DFT results

1. CsCuUSe3 in Cmcm: r2SCAN+rVV10 density 6.42 g/cm³, energy above competing phases -109 meV/atom, cohesive energy 4.52 eV/atom
2. Rb3Bi2Br9 in P1: r2SCAN net magnetic moment 0.00 μB per atom
3. LaBiO3 in R3c: HSE06 net magnetic moment 0.00 μB per atom
4. Li2PbSiS4 in I-42m: HSE06 calculated least direct gap 3.12 eV, density 3.87 g/cm³, energy above competing phases 1 meV/atom [observed: band gap 2.51 eV (tetragonal)]
5. Li4BN2(N3) in P4/mmm: r2SCAN formation energy -0.61 eV per atom
6. Cs5MnO4 in P-1: r2SCAN density 4.73 g/cm³, cohesive energy 3.25 eV/atom
7. RbNaP2O6 in P1: r2SCAN formation energy -2.41 eV per atom
8. U4P5S3 in I4mm: r2SCAN (remark: the magnetic order is undecided) net magnetic moment 0.81 μB per atom